Relaxed structures from a DFT study of these cases:
- a 2-atom Rh cluster on bare IrO2(110)
- a single Rh adatom on bare IrO2(110)
- a 3-atom Rh cluster on bare IrO2(110)
- a 4-atom Rh cluster on bare IrO2(110)
- a 5-atom Rh cluster on bare IrO2(110)
- a 6-atom Rh cluster on bare IrO2(110)

They can include metastable forms and reference structures, such as a clean host or a free molecule. Learned potentials proposed many of the starting structures, and made any amorphous part.

A slab (Ir36O72Rh2, net moment 3.5 μB), relaxed in RPBE with the first 36 atoms held:
110
Lattice="11.395 0 0 -4.3741 10.5221 0 0 0 27.2" pbc="T T F"
O 0 0 2
O 8.767 1.754 2
O 6.139 3.507 2
O 3.51 5.261 2
O 0.882 7.015 2
O -1.746 8.768 2
O 2.398 0.748 3.21
Ir 4.383 0.877 3.21
Ir 10.081 0.877 3.21
O 6.369 1.006 3.21
O -0.23 2.501 3.21
Ir 1.755 2.63 3.21
Ir 7.453 2.63 3.21
O 3.741 2.76 3.21
O 8.536 4.255 3.21
Ir -0.873 4.384 3.21
Ir 4.824 4.384 3.21
O 1.112 4.514 3.21
O 5.908 6.008 3.21
Ir 2.196 6.138 3.21
Ir 7.894 6.138 3.21
O -1.516 6.267 3.21
O 3.28 7.762 3.21
Ir -0.432 7.892 3.21
Ir 5.266 7.892 3.21
O 7.251 8.021 3.21
O 0.652 9.516 3.21
Ir -3.06 9.645 3.21
Ir 2.638 9.645 3.21
O 4.623 9.775 3.21
O 0 0 4.419
O 8.767 1.754 4.419
O 6.139 3.507 4.419
O 3.51 5.261 4.419
O 0.882 7.015 4.419
O -1.746 8.768 4.419
O 4.245 0.67 5.179
O 1.618 2.424 5.179
O -1.009 4.181 5.178
O 7.756 5.933 5.179
O 5.129 7.686 5.179
O 2.502 9.442 5.178
O 6.748 1.567 6.342
O 4.117 3.323 6.339
O 1.484 5.079 6.342
O -1.146 6.831 6.348
O 7.625 8.581 6.35
O 5.002 10.333 6.348
Ir 3.035 1.702 6.428
Ir 8.737 1.694 6.435
Ir 0.406 3.454 6.427
Ir 6.104 3.45 6.435
Ir 3.471 5.207 6.435
Ir 9.171 5.207 6.428
Ir 0.838 6.965 6.435
Ir 6.542 6.958 6.428
Ir -1.787 8.716 6.438
Ir 3.915 8.713 6.428
Ir 1.288 10.47 6.427
Ir 6.988 10.464 6.439
O 1.951 0.078 6.527
O -0.673 1.828 6.526
O 8.092 3.58 6.522
O 5.459 5.335 6.519
O 2.828 7.093 6.522
O 0.2 8.849 6.526
O 4.445 0.963 7.684
O 1.811 2.72 7.684
O -0.815 4.473 7.685
O 7.947 6.215 7.688
O 5.317 7.971 7.688
O 2.697 9.733 7.685
O 6.059 3.387 8.442
O 3.429 5.142 8.442
O 8.691 1.629 8.451
O 0.796 6.896 8.451
O -1.831 8.649 8.463
O 6.944 10.397 8.463
Ir 4.297 0.748 9.642
Ir 1.669 2.501 9.643
Ir -0.959 4.253 9.642
Ir 7.809 6.008 9.642
Ir 5.178 7.763 9.642
Ir 2.549 9.516 9.642
Ir 9.96 0.771 9.747
Ir 7.361 2.506 9.73
O 8.456 4.13 9.722
Ir 4.74 4.258 9.718
O 5.826 5.885 9.713
Ir 2.116 6.006 9.73
O 3.196 7.64 9.722
Ir -0.483 7.74 9.747
Ir -3.145 9.518 9.727
O 2.324 0.637 9.772
O 6.281 0.875 9.807
O -0.316 2.381 9.755
O 3.655 2.632 9.791
O 1.025 4.383 9.807
O -1.599 6.13 9.835
O 0.573 9.391 9.755
O 4.528 9.645 9.835
O 7.155 7.877 9.862
O 8.677 1.661 10.947
O 6.066 3.407 10.921
O 3.446 5.156 10.92
O 0.831 6.896 10.946
O -1.812 8.653 11.012
O 6.94 10.416 11.012
Rh -3.118 9.564 12.319
Rh -3.093 9.64 14.591

A slab (Ir36O72Rh2, net moment 3.3 μB), relaxed in PBEsol with the first 36 atoms held:
110
Lattice="11.395 0 0 -4.3741 10.5221 0 0 0 27.2" pbc="T T F"
O 0 0 2
O 8.767 1.754 2
O 6.139 3.507 2
O 3.51 5.261 2
O 0.882 7.015 2
O -1.746 8.768 2
O 2.398 0.748 3.21
Ir 4.383 0.877 3.21
Ir 10.081 0.877 3.21
O 6.369 1.006 3.21
O -0.23 2.501 3.21
Ir 1.755 2.63 3.21
Ir 7.453 2.63 3.21
O 3.741 2.76 3.21
O 8.536 4.255 3.21
Ir -0.873 4.384 3.21
Ir 4.824 4.384 3.21
O 1.112 4.514 3.21
O 5.908 6.008 3.21
Ir 2.196 6.138 3.21
Ir 7.894 6.138 3.21
O -1.516 6.267 3.21
O 3.28 7.762 3.21
Ir -0.432 7.892 3.21
Ir 5.266 7.892 3.21
O 7.251 8.021 3.21
O 0.652 9.516 3.21
Ir -3.06 9.645 3.21
Ir 2.638 9.645 3.21
O 4.623 9.775 3.21
O 0 0 4.419
O 8.767 1.754 4.419
O 6.139 3.507 4.419
O 3.51 5.261 4.419
O 0.882 7.015 4.419
O -1.746 8.768 4.419
O 4.229 0.647 5.136
O 1.602 2.401 5.136
O -1.023 4.16 5.135
O 7.743 5.912 5.136
O 5.115 7.665 5.136
O 2.488 9.421 5.135
O 6.741 1.558 6.269
Ir 3.026 1.689 6.343
O 4.11 3.314 6.266
Ir 0.397 3.441 6.342
O 1.478 5.069 6.269
Ir 9.162 5.192 6.343
O -1.151 6.821 6.272
Ir 6.533 6.944 6.343
O 7.618 8.571 6.275
Ir 3.905 8.7 6.343
O 4.994 10.324 6.272
Ir 1.279 10.456 6.342
Ir 8.728 1.68 6.369
Ir 6.095 3.437 6.368
Ir 3.462 5.193 6.368
Ir 0.83 6.95 6.369
Ir -1.794 8.701 6.367
Ir 6.977 10.452 6.367
O 1.94 0.061 6.458
O -0.685 1.812 6.455
O 8.081 3.564 6.455
O 5.448 5.318 6.452
O 2.817 7.076 6.455
O 0.19 8.832 6.455
O 4.445 0.963 7.553
O 1.811 2.72 7.553
O -0.817 4.471 7.555
O 7.944 6.211 7.556
O 5.314 7.966 7.556
O 2.696 9.73 7.555
O 8.671 1.602 8.329
O 6.041 3.359 8.323
O 3.411 5.115 8.323
O 0.779 6.868 8.329
O -1.843 8.616 8.332
O 6.918 10.373 8.332
Ir 4.273 0.711 9.468
Ir 1.644 2.464 9.469
Ir -0.984 4.215 9.47
Ir 4.715 4.22 9.546
O 5.805 5.853 9.548
Ir 7.784 5.969 9.469
Ir 5.152 7.725 9.469
Ir -3.168 9.483 9.529
Ir 2.524 9.478 9.47
O 2.302 0.604 9.576
Ir 9.939 0.732 9.571
O 6.255 0.836 9.617
O -0.338 2.348 9.578
Ir 7.338 2.468 9.556
O 3.629 2.593 9.603
O 8.435 4.098 9.554
O 0.999 4.343 9.617
Ir 2.09 5.969 9.556
O -1.624 6.091 9.639
O 3.174 7.608 9.554
Ir -0.511 7.705 9.571
O 7.13 7.84 9.647
O 0.552 9.357 9.578
O 4.502 9.607 9.639
O 8.652 1.615 10.734
O 6.038 3.362 10.709
O 3.415 5.112 10.709
O 0.798 6.856 10.734
O -1.849 8.621 10.782
O 6.924 10.37 10.782
Rh -3.148 9.518 12.034
Rh -3.124 9.591 14.254

A slab (Ir36O72Rh3, net moment 3.6 μB), relaxed in r2SCAN+rVV10 with the first 36 atoms held:
111
Lattice="11.395 0 0 -4.3741 10.5221 0 0 0 27.2" pbc="T T F"
O 0 0 2
O 8.767 1.754 2
O 6.139 3.507 2
O 3.51 5.261 2
O 0.882 7.015 2
O -1.746 8.768 2
O 2.398 0.748 3.21
Ir 4.383 0.877 3.21
Ir 10.081 0.877 3.21
O 6.369 1.006 3.21
O -0.23 2.501 3.21
Ir 1.755 2.63 3.21
Ir 7.453 2.63 3.21
O 3.741 2.76 3.21
O 8.536 4.255 3.21
Ir -0.873 4.384 3.21
Ir 4.824 4.384 3.21
O 1.112 4.514 3.21
O 5.908 6.008 3.21
Ir 2.196 6.138 3.21
Ir 7.894 6.138 3.21
O -1.516 6.267 3.21
O 3.28 7.762 3.21
Ir -0.432 7.892 3.21
Ir 5.266 7.892 3.21
O 7.251 8.021 3.21
O 0.652 9.516 3.21
Ir -3.06 9.645 3.21
Ir 2.638 9.645 3.21
O 4.623 9.775 3.21
O 0 0 4.419
O 8.767 1.754 4.419
O 6.139 3.507 4.419
O 3.51 5.261 4.419
O 0.882 7.015 4.419
O -1.746 8.768 4.419
O 4.497 1.014 5.124
O 1.859 2.779 5.124
O -0.776 4.537 5.124
O 7.977 6.295 5.125
O 5.384 8.082 5.131
O 2.769 9.827 5.131
Ir 5.742 0.048 6.348
O 2.022 0.181 6.292
Ir 3.108 1.801 6.331
O -0.606 1.938 6.298
Ir 0.478 3.563 6.34
O 8.158 3.691 6.291
Ir -2.158 5.315 6.331
O 5.528 5.447 6.295
Ir 6.607 7.074 6.348
O 2.905 7.199 6.294
O 0.279 8.949 6.295
Ir 0.038 0.053 6.368
O 6.818 1.679 6.433
Ir 8.801 1.809 6.367
O 4.192 3.43 6.421
Ir 6.175 3.565 6.369
O 1.564 5.19 6.393
Ir 3.548 5.317 6.364
O -1.07 6.941 6.422
Ir 0.92 7.072 6.365
O 7.7 8.694 6.433
Ir -1.707 8.824 6.369
Ir 3.988 8.823 6.357
O 5.073 10.448 6.443
O 1.776 2.599 7.54
O -0.91 4.39 7.54
O 4.342 0.806 7.556
O 7.845 6.072 7.557
O 5.216 7.822 7.584
O 2.592 9.573 7.584
O 0.074 0.09 8.318
O 8.821 1.856 8.317
O 6.244 3.646 8.327
O 3.634 5.409 8.32
O 0.971 7.184 8.32
O -1.659 8.918 8.328
O 1.203 4.648 9.172
O -0.159 2.608 9.38
Ir 4.471 0.996 9.468
Ir 10.131 0.953 9.512
Ir 1.847 2.783 9.509
O 3.838 2.871 9.526
Ir -0.766 4.527 9.51
Ir 2.278 6.26 9.502
Ir 7.971 6.264 9.469
O -1.45 6.399 9.53
Ir 5.343 8.009 9.507
Ir 2.717 9.761 9.506
O 6.457 1.125 9.552
Ir 7.55 2.766 9.572
Ir 4.929 4.484 9.562
Ir -0.379 8.026 9.563
O 7.328 8.148 9.555
Ir -2.971 9.787 9.573
O 4.69 9.875 9.6
O 2.493 0.884 9.659
O 8.628 4.394 9.66
O 5.993 6.13 9.656
O 3.359 7.88 9.706
O 0.733 9.64 9.656
O 0.091 0.21 10.741
O 8.92 1.914 10.738
O 6.201 3.585 10.74
O -1.697 8.856 10.741
O 3.479 5.247 10.783
O 0.881 6.978 10.783
Rh 0.003 2.822 11.498
Rh 2.26 3.987 11.745
Rh 0.192 5.361 11.745

A slab (Ir36O72Rh3, net moment 3.2 μB), relaxed in r2SCAN+rVV10 with the first 36 atoms held:
111
Lattice="11.395 0 0 -4.3741 10.5221 0 0 0 27.2" pbc="T T F"
O 0 0 2
O 8.767 1.754 2
O 6.139 3.507 2
O 3.51 5.261 2
O 0.882 7.015 2
O -1.746 8.768 2
O 2.398 0.748 3.21
Ir 4.383 0.877 3.21
Ir 10.081 0.877 3.21
O 6.369 1.006 3.21
O -0.23 2.501 3.21
Ir 1.755 2.63 3.21
Ir 7.453 2.63 3.21
O 3.741 2.76 3.21
O 8.536 4.255 3.21
Ir -0.873 4.384 3.21
Ir 4.824 4.384 3.21
O 1.112 4.514 3.21
O 5.908 6.008 3.21
Ir 2.196 6.138 3.21
Ir 7.894 6.138 3.21
O -1.516 6.267 3.21
O 3.28 7.762 3.21
Ir -0.432 7.892 3.21
Ir 5.266 7.892 3.21
O 7.251 8.021 3.21
O 0.652 9.516 3.21
Ir -3.06 9.645 3.21
Ir 2.638 9.645 3.21
O 4.623 9.775 3.21
O 0 0 4.419
O 8.767 1.754 4.419
O 6.139 3.507 4.419
O 3.51 5.261 4.419
O 0.882 7.015 4.419
O -1.746 8.768 4.419
O 4.48 1.055 5.124
O 1.891 2.849 5.129
O -0.724 4.593 5.129
O 8.02 6.295 5.124
O 5.394 8.077 5.123
O 2.76 9.835 5.123
Ir 5.732 0.062 6.331
O 2.022 0.194 6.285
Ir 3.102 1.821 6.347
O -0.6 1.947 6.286
O 8.17 3.696 6.285
Ir -2.137 5.317 6.347
O 5.537 5.452 6.282
Ir 6.624 7.07 6.331
O 2.911 7.209 6.288
Ir 3.994 8.832 6.34
O 0.28 8.96 6.282
Ir 0.044 0.064 6.364
O 6.819 1.688 6.427
Ir 8.81 1.819 6.364
O 4.195 3.44 6.44
Ir 0.483 3.571 6.356
Ir 6.183 3.572 6.368
O 1.568 5.197 6.449
Ir 3.554 5.323 6.366
O -1.062 6.948 6.44
Ir 0.923 7.079 6.366
O 7.708 8.698 6.427
Ir -1.703 8.834 6.368
O 5.08 10.46 6.402
O 5.289 7.863 7.544
O 2.602 9.655 7.544
O 4.321 0.793 7.558
O 1.703 2.555 7.583
O -0.922 4.307 7.583
O 7.841 6.049 7.558
O 0.133 0.161 8.318
O 8.864 1.938 8.318
O 6.235 3.673 8.325
O 3.597 5.369 8.316
O 0.948 7.136 8.316
O -1.631 8.921 8.325
O 4.724 9.926 9.172
O 3.362 7.885 9.398
Ir 4.473 1.021 9.465
Ir 10.174 1.016 9.5
O 6.446 1.156 9.52
Ir 1.844 2.766 9.502
O 3.83 2.904 9.539
Ir -0.782 4.518 9.502
Ir 2.258 6.231 9.51
Ir 7.992 6.276 9.465
O -1.417 6.405 9.54
Ir 5.368 8.062 9.512
O 7.359 8.15 9.521
Ir 2.755 9.806 9.512
Ir 7.517 2.782 9.559
Ir 4.924 4.542 9.569
O 1.191 4.632 9.585
Ir -0.325 8.044 9.569
Ir -2.945 9.762 9.559
O 2.493 0.887 9.656
O -0.14 2.637 9.703
O 8.629 4.397 9.655
O 6.014 6.162 9.661
O 0.753 9.672 9.661
O 6.197 3.609 10.737
O 3.606 5.473 10.735
O 1.042 7.185 10.736
O -1.675 8.862 10.737
O 11.375 0.006 10.781
O 8.779 1.738 10.781
Rh 3.516 8.121 11.51
Rh 8.09 0.131 11.747
Rh 5.779 9.276 11.747

A slab (Ir36O72Rh3, net moment 2.7 μB), relaxed in r2SCAN+rVV10 with the first 36 atoms held:
111
Lattice="11.395 0 0 -4.3741 10.5221 0 0 0 27.2" pbc="T T F"
O 0 0 2
O 8.767 1.754 2
O 6.139 3.507 2
O 3.51 5.261 2
O 0.882 7.015 2
O -1.746 8.768 2
O 2.398 0.748 3.21
Ir 4.383 0.877 3.21
Ir 10.081 0.877 3.21
O 6.369 1.006 3.21
O -0.23 2.501 3.21
Ir 1.755 2.63 3.21
Ir 7.453 2.63 3.21
O 3.741 2.76 3.21
O 8.536 4.255 3.21
Ir -0.873 4.384 3.21
Ir 4.824 4.384 3.21
O 1.112 4.514 3.21
O 5.908 6.008 3.21
Ir 2.196 6.138 3.21
Ir 7.894 6.138 3.21
O -1.516 6.267 3.21
O 3.28 7.762 3.21
Ir -0.432 7.892 3.21
Ir 5.266 7.892 3.21
O 7.251 8.021 3.21
O 0.652 9.516 3.21
Ir -3.06 9.645 3.21
Ir 2.638 9.645 3.21
O 4.623 9.775 3.21
O 0 0 4.419
O 8.767 1.754 4.419
O 6.139 3.507 4.419
O 3.51 5.261 4.419
O 0.882 7.015 4.419
O -1.746 8.768 4.419
O 4.541 1.091 5.128
O 1.892 2.801 5.121
O -0.74 4.576 5.119
O 8.021 6.341 5.118
O 5.372 8.086 5.125
O 2.78 9.871 5.13
O 2.035 0.194 6.28
Ir 3.125 1.815 6.341
O -0.597 1.95 6.28
Ir 0.489 3.569 6.324
O 8.171 3.706 6.282
Ir -2.145 5.33 6.328
O 5.541 5.458 6.27
Ir 6.619 7.082 6.328
O 2.909 7.217 6.273
Ir 3.99 8.843 6.349
O 0.286 8.969 6.281
Ir 0.047 0.071 6.371
Ir 5.746 0.069 6.356
Ir 8.816 1.823 6.377
O 4.199 3.448 6.444
Ir 6.184 3.576 6.364
O 1.573 5.199 6.429
Ir 3.557 5.335 6.362
O -1.057 6.958 6.403
Ir 0.929 7.087 6.361
O 7.705 8.708 6.435
Ir -1.7 8.84 6.364
O 6.831 1.694 6.461
O 5.081 10.462 6.46
O 1.701 2.535 7.544
O -0.851 4.374 7.533
O 7.853 6.121 7.528
O 4.335 0.801 7.579
O 5.203 7.805 7.556
O 2.59 9.576 7.587
O 0.106 0.174 8.331
O 8.875 1.909 8.34
O 6.22 3.649 8.312
O 3.642 5.446 8.312
O 1.028 7.205 8.311
O -1.642 8.967 8.319
O -1.402 6.43 9.143
Ir 1.88 2.781 9.442
Ir 4.497 1.028 9.493
Ir 7.523 2.787 9.534
O 3.855 2.914 9.514
O 8.627 4.436 9.548
Ir -0.747 4.566 9.488
O 1.243 4.659 9.459
Ir 2.327 6.278 9.545
Ir 8.018 6.328 9.504
Ir -0.332 8.043 9.499
Ir 5.362 8.067 9.461
O 7.327 8.204 9.499
Ir 2.739 9.807 9.505
Ir 10.211 1.06 9.581
O 6.472 1.155 9.582
O -0.089 2.666 9.631
Ir 4.939 4.555 9.554
Ir -2.985 9.807 9.569
O 4.721 9.951 9.566
O 2.51 0.899 9.656
O 6.028 6.186 9.656
O 3.387 7.924 9.655
O 0.753 9.671 9.704
O 0.085 0.13 10.748
O 6.24 3.662 10.724
O 3.587 5.366 10.721
O 8.925 2.075 10.802
O 0.876 7.036 10.776
O -1.734 8.704 10.789
Rh 9.32 4.054 11.64
Rh -0.296 5.731 11.726
Rh -2.443 7.002 11.662

A slab (Ir36O72Rh3, net moment 6 μB), relaxed in r2SCAN+rVV10 with the first 36 atoms held:
111
Lattice="11.395 0 0 -4.3741 10.5221 0 0 0 27.2" pbc="T T F"
O 0 0 2
O 8.767 1.754 2
O 6.139 3.507 2
O 3.51 5.261 2
O 0.882 7.015 2
O -1.746 8.768 2
O 2.398 0.748 3.21
Ir 4.383 0.877 3.21
Ir 10.081 0.877 3.21
O 6.369 1.006 3.21
O -0.23 2.501 3.21
Ir 1.755 2.63 3.21
Ir 7.453 2.63 3.21
O 3.741 2.76 3.21
O 8.536 4.255 3.21
Ir -0.873 4.384 3.21
Ir 4.824 4.384 3.21
O 1.112 4.514 3.21
O 5.908 6.008 3.21
Ir 2.196 6.138 3.21
Ir 7.894 6.138 3.21
O -1.516 6.267 3.21
O 3.28 7.762 3.21
Ir -0.432 7.892 3.21
Ir 5.266 7.892 3.21
O 7.251 8.021 3.21
O 0.652 9.516 3.21
Ir -3.06 9.645 3.21
Ir 2.638 9.645 3.21
O 4.623 9.775 3.21
O 0 0 4.419
O 8.767 1.754 4.419
O 6.139 3.507 4.419
O 3.51 5.261 4.419
O 0.882 7.015 4.419
O -1.746 8.768 4.419
O 4.263 0.711 5.118
O 1.641 2.501 5.126
O -1.012 4.182 5.131
O 7.775 5.934 5.129
O 5.171 7.716 5.121
O 2.535 9.488 5.123
O 6.743 1.568 6.296
Ir 3.028 1.705 6.328
O 4.12 3.322 6.291
O 1.486 5.084 6.298
O -1.135 6.831 6.293
Ir 6.557 6.957 6.341
O 7.633 8.587 6.289
Ir 3.922 8.713 6.327
O 4.999 10.341 6.297
Ir 1.282 10.471 6.334
O 1.945 0.081 6.411
Ir 8.732 1.7 6.378
O -0.679 1.833 6.44
Ir 0.399 3.462 6.354
Ir 6.106 3.454 6.365
O 8.091 3.582 6.446
Ir 3.473 5.206 6.368
Ir 9.176 5.207 6.357
O 5.464 5.337 6.432
Ir 0.848 6.962 6.372
O 2.838 7.088 6.416
Ir -1.781 8.714 6.359
O 0.203 8.843 6.394
Ir 6.984 10.471 6.369
O 4.334 0.873 7.525
O 5.337 7.984 7.542
O 2.644 9.603 7.542
O 1.816 2.722 7.565
O -0.822 4.459 7.591
O 7.961 6.231 7.577
O 8.712 1.649 8.344
O 6.076 3.427 8.314
O 3.428 5.126 8.323
O 0.801 6.876 8.336
O -1.85 8.629 8.31
O 6.96 10.425 8.327
O 0.555 9.4 9.239
O 6.279 0.905 9.302
Ir 5.192 7.758 9.443
Ir 4.326 0.741 9.533
Ir 1.675 2.5 9.478
Ir 7.356 2.525 9.535
Ir -0.945 4.256 9.512
O 5.84 5.883 9.533
Ir 7.826 6.003 9.491
O 3.224 7.634 9.527
Ir -0.531 7.784 9.531
Ir 2.545 9.531 9.507
O 2.319 0.626 9.58
Ir 10.012 0.724 9.568
O -0.308 2.376 9.591
O 3.663 2.631 9.635
O 8.47 4.133 9.633
Ir 4.743 4.257 9.557
O 1.042 4.389 9.634
Ir 2.146 6.01 9.56
O 7.175 7.894 9.591
Ir -3.14 9.521 9.557
O 4.553 9.63 9.592
O -1.589 6.14 9.674
O 6.043 3.353 10.723
O 3.465 5.169 10.73
O -1.784 8.7 10.72
O 6.954 10.394 10.735
O 8.582 1.498 10.805
O 0.888 7.03 10.8
Rh 7.188 0.285 11.73
Rh 1.499 8.751 11.715
Rh 4.683 0.42 11.896

A slab (Ir36O72Rh3, net moment 5 μB), relaxed in r2SCAN+rVV10 with the first 36 atoms held:
111
Lattice="11.395 0 0 -4.3741 10.5221 0 0 0 27.2" pbc="T T F"
O 0 0 2
O 8.767 1.754 2
O 6.139 3.507 2
O 3.51 5.261 2
O 0.882 7.015 2
O -1.746 8.768 2
O 2.398 0.748 3.21
Ir 4.383 0.877 3.21
Ir 10.081 0.877 3.21
O 6.369 1.006 3.21
O -0.23 2.501 3.21
Ir 1.755 2.63 3.21
Ir 7.453 2.63 3.21
O 3.741 2.76 3.21
O 8.536 4.255 3.21
Ir -0.873 4.384 3.21
Ir 4.824 4.384 3.21
O 1.112 4.514 3.21
O 5.908 6.008 3.21
Ir 2.196 6.138 3.21
Ir 7.894 6.138 3.21
O -1.516 6.267 3.21
O 3.28 7.762 3.21
Ir -0.432 7.892 3.21
Ir 5.266 7.892 3.21
O 7.251 8.021 3.21
O 0.652 9.516 3.21
Ir -3.06 9.645 3.21
Ir 2.638 9.645 3.21
O 4.623 9.775 3.21
O 0 0 4.419
O 8.767 1.754 4.419
O 6.139 3.507 4.419
O 3.51 5.261 4.419
O 0.882 7.015 4.419
O -1.746 8.768 4.419
O 4.476 1.038 5.125
O 1.879 2.824 5.129
O -0.743 4.572 5.129
O 8.006 6.285 5.125
O 5.376 8.059 5.127
O 2.749 9.812 5.127
Ir 5.73 0.059 6.337
O 2.022 0.185 6.293
Ir 3.101 1.812 6.347
O -0.605 1.94 6.291
O 8.161 3.692 6.293
Ir -2.145 5.313 6.347
O 5.533 5.448 6.304
Ir 6.621 7.067 6.336
O 2.908 7.205 6.31
Ir 3.994 8.832 6.345
O 0.278 8.955 6.304
Ir 0.042 0.056 6.358
O 6.814 1.685 6.418
Ir 8.802 1.814 6.358
O 4.19 3.434 6.44
Ir 0.479 3.564 6.352
Ir 6.178 3.565 6.374
O 1.563 5.189 6.443
Ir 3.549 5.316 6.37
O -1.066 6.941 6.44
Ir 0.918 7.072 6.37
O 7.707 8.692 6.419
Ir -1.708 8.826 6.374
O 5.078 10.458 6.397
O 4.335 0.807 7.564
O 1.704 2.552 7.573
O -0.926 4.306 7.573
O 7.848 6.067 7.564
O 5.323 7.912 7.551
O 2.634 9.705 7.552
O 0.118 0.134 8.309
O 8.846 1.914 8.309
O 6.221 3.624 8.34
O 3.585 5.346 8.322
O 0.933 7.116 8.322
O -1.67 8.89 8.34
O 4.717 9.915 9.294
O 3.337 7.847 9.446
Ir 4.475 0.988 9.481
Ir 10.192 1.044 9.478
Ir 1.845 2.745 9.489
Ir -0.801 4.511 9.489
Ir 2.239 6.202 9.521
Ir 7.962 6.264 9.48
Ir 5.336 8.018 9.514
Ir 2.728 9.759 9.515
O 2.489 0.859 9.632
O 6.454 1.109 9.6
O -0.136 2.642 9.634
Ir 7.515 2.747 9.577
O 3.827 2.869 9.557
O 8.605 4.382 9.631
Ir 4.911 4.506 9.575
O 1.175 4.607 9.587
O 5.984 6.132 9.647
O -1.447 6.389 9.557
Ir -0.352 8.018 9.575
O 7.314 8.139 9.599
O 0.738 9.633 9.648
Ir -2.977 9.747 9.578
O 6.198 3.6 10.748
O 3.585 5.418 10.737
O 0.998 7.143 10.736
O -1.683 8.859 10.747
O 0.006 0.118 10.768
O 8.873 1.805 10.768
Rh 3.577 8.201 11.461
Rh 4.983 10.315 11.631
Rh 4.266 9.222 13.586

A slab (Ir36O72Rh3, net moment 5 μB), relaxed in r2SCAN+rVV10 with the first 36 atoms held:
111
Lattice="11.395 0 0 -4.3741 10.5221 0 0 0 27.2" pbc="T T F"
O 0 0 2
O 8.767 1.754 2
O 6.139 3.507 2
O 3.51 5.261 2
O 0.882 7.015 2
O -1.746 8.768 2
O 2.398 0.748 3.21
Ir 4.383 0.877 3.21
Ir 10.081 0.877 3.21
O 6.369 1.006 3.21
O -0.23 2.501 3.21
Ir 1.755 2.63 3.21
Ir 7.453 2.63 3.21
O 3.741 2.76 3.21
O 8.536 4.255 3.21
Ir -0.873 4.384 3.21
Ir 4.824 4.384 3.21
O 1.112 4.514 3.21
O 5.908 6.008 3.21
Ir 2.196 6.138 3.21
Ir 7.894 6.138 3.21
O -1.516 6.267 3.21
O 3.28 7.762 3.21
Ir -0.432 7.892 3.21
Ir 5.266 7.892 3.21
O 7.251 8.021 3.21
O 0.652 9.516 3.21
Ir -3.06 9.645 3.21
Ir 2.638 9.645 3.21
O 4.623 9.775 3.21
O 0 0 4.419
O 8.767 1.754 4.419
O 6.139 3.507 4.419
O 3.51 5.261 4.419
O 0.882 7.015 4.419
O -1.746 8.768 4.419
O 4.48 1.051 5.124
O 1.883 2.834 5.129
O -0.735 4.58 5.129
O 8.018 6.294 5.124
O 5.391 8.079 5.126
O 2.762 9.833 5.126
Ir 5.726 0.061 6.333
O 2.021 0.185 6.289
Ir 3.099 1.812 6.348
O -0.605 1.939 6.287
O 8.161 3.691 6.289
Ir -2.144 5.311 6.348
O 5.535 5.447 6.291
Ir 6.625 7.065 6.333
O 2.907 7.203 6.289
Ir 3.99 8.826 6.344
O 0.277 8.955 6.291
Ir 0.042 0.055 6.36
O 6.812 1.684 6.422
Ir 8.802 1.813 6.36
O 4.189 3.432 6.438
Ir 0.478 3.563 6.354
Ir 6.176 3.565 6.375
O 1.563 5.189 6.447
Ir 3.55 5.314 6.366
O -1.067 6.939 6.438
Ir 0.916 7.072 6.366
O 7.707 8.69 6.422
Ir -1.707 8.825 6.375
O 5.076 10.454 6.396
O 5.313 7.877 7.547
O 2.605 9.683 7.547
O 4.318 0.787 7.565
O 1.695 2.542 7.578
O -0.932 4.294 7.578
O 7.836 6.044 7.565
O 0.127 0.146 8.309
O 8.852 1.927 8.309
O 6.218 3.625 8.341
O 3.587 5.331 8.316
O 0.918 7.112 8.316
O -1.667 8.887 8.341
O 3.345 7.86 9.249
O 4.723 9.925 9.185
Ir 4.485 0.997 9.481
Ir 10.204 1.062 9.485
Ir 1.853 2.752 9.494
Ir -0.798 4.522 9.494
Ir 2.241 6.206 9.491
Ir 7.966 6.278 9.481
Ir 5.334 8.027 9.501
Ir 2.736 9.76 9.502
O 2.495 0.866 9.627
O 6.457 1.122 9.598
O -0.132 2.649 9.637
Ir 7.525 2.753 9.576
O 3.833 2.877 9.572
O 8.609 4.39 9.626
Ir 4.925 4.518 9.579
O 1.179 4.614 9.589
O -1.443 6.398 9.571
Ir -0.347 8.036 9.579
O 7.324 8.147 9.597
Ir -2.975 9.759 9.576
O 5.987 6.148 9.65
O 0.75 9.642 9.651
O -0.004 0.098 10.748
O 8.858 1.789 10.747
O 6.211 3.615 10.748
O -1.674 8.876 10.748
O 3.576 5.46 10.755
O 1.04 7.151 10.754
Rh 3.286 7.761 11.4
Rh 4.777 9.996 11.353
Rh 4.056 8.905 13.322
